Computed values

ordered In1.5Ga0.5O3 (space group #206)
functional: G0W0 from r²SCAN
calculated smallest vertical QP gap minus fundamental QP gap (G₀W₀ without e–h interaction): 0.08 eV